With PET-MAD-S 1.6 (machine-learned potential), we obtain for CaZnPH (space group No. 166) a shear modulus (Hill average) of 49.05 GPa, a Young's modulus (Hill average) of 115.8 GPa, an elastic constant C11 of 140.4 GPa, an elastic constant C12 of 29.73 GPa, an elastic constant C13 of 26.02 GPa and an elastic constant C33 of 104.8 GPa. Calculations on Cd2Hg2SeSTe2 (space group Pm) with PBEsol yield a shear modulus (Hill average) of 13.76 GPa, a Young's modulus (Hill average) of 37.65 GPa, a highest zone-centre vibration of the computed cell of 248.4 cm⁻¹, an energy of mixing from CdHgSeTe and CdHgSTe in the Pm structure of 4.404 meV/atom, a Poisson's ratio (Hill average) of 0.368 and a longitudinal speed of sound in a polycrystal of 3.115 km/s. With PET-MAD-S 1.6 (machine-learned potential), we obtain for ordered KBr₀.₂I₀.₈ (space group No. 139) a shear modulus (Hill average) of 7.33 GPa, a Young's modulus (Hill average) of 18.36 GPa, an elastic constant C11 of 21.70 GPa, an elastic constant C12 of 12.45 GPa, an elastic constant C13 of 2.85 GPa and an elastic constant C33 of 31.81 GPa. With MACE-MPA-0 (machine-learned potential), we obtain for ordered In₀.₄Al₀.₆As (space group No. 166) a shear modulus (Hill average) of 31.17 GPa, a Young's modulus (Hill average) of 81.87 GPa, an elastic constant C11 of 113.8 GPa, an elastic constant C12 of 48.57 GPa, an elastic constant C13 of 56.55 GPa and an elastic constant C33 of 107.4 GPa. Calculations on MgGeN₂ (space group No. 160) with PBEsol yield a shear modulus (Hill average) of 69.54 GPa, a Young's modulus (Hill average) of 178.6 GPa, an elastic constant C11 of 259.8 GPa, an elastic constant C12 of 93.28 GPa and an elastic constant C13 of 59.04 GPa. Calculations on IrF₃ (space group No. 167) with PBEsol yield a shear modulus (Hill average) of 29.13 GPa, a Young's modulus (Hill average) of 75.85 GPa, an elastic constant C11 of 95.36 GPa, an elastic constant C12 of 32.83 GPa, an elastic constant C13 of 56.88 GPa and an elastic constant C33 of 97.28 GPa. Calculations on Hg2Zn3Se5 (space group R3m) with PBEsol yield a shear modulus (Hill average) of 20.58 GPa, a Young's modulus (Hill average) of 55.18 GPa, an elastic constant C11 of 86.47 GPa, an elastic constant C12 of 40.84 GPa, an elastic constant C13 of 40.16 GPa and an elastic constant C33 of 106.2 GPa. Calculations on RbMg₄P₂Bi (space group No. 166) with PET-MAD-S 1.6 (machine-learned potential) yield a shear modulus (Hill average) of 23.21 GPa, a Young's modulus (Hill average) of 57.39 GPa, an elastic constant C11 of 73.98 GPa, an elastic constant C12 of 27.92 GPa, an elastic constant C13 of 16.78 GPa and an elastic constant C33 of 59.68 GPa. With PET-OMat-S (machine-learned potential), we obtain for LuPdAs (space group No. 62) a shear modulus (Hill average) of 50.05 GPa, a Young's modulus (Hill average) of 130.2 GPa, a highest zone-centre vibration of the computed cell of 204.0 cm⁻¹, a Poisson's ratio (Hill average) of 0.301, a longitudinal speed of sound in a polycrystal of 4.076 km/s and a transverse speed of sound in a polycrystal of 2.177 km/s. Calculations on Ga2Te5 (space group Cmc21) with PET-MAD-S 1.6+D3(BJ) (machine-learned potential) yield a shear modulus (Hill average) of 13.03 GPa, a Young's modulus (Hill average) of 32.07 GPa, a highest zone-centre vibration of the computed cell of 250.2 cm⁻¹ and a Poisson's ratio (Hill average) of 0.231. With MACE-MPA-0 (machine-learned potential), we obtain for YZnAsO (space group No. 166) a shear modulus (Hill average) of 43.51 GPa, a Young's modulus (Hill average) of 112.1 GPa, an elastic constant C11 of 145.0 GPa, an elastic constant C12 of 64.34 GPa, an elastic constant C13 of 52.60 GPa and an elastic constant C33 of 165.6 GPa. With PBEsol, we obtain for CsScCdI₆ (space group No. 149) a shear modulus (Hill average) of 3.92 GPa, a Young's modulus (Hill average) of 10.50 GPa, an elastic constant C11 of 19.96 GPa, an elastic constant C12 of 9.23 GPa and an elastic constant C13 of 8.26 GPa.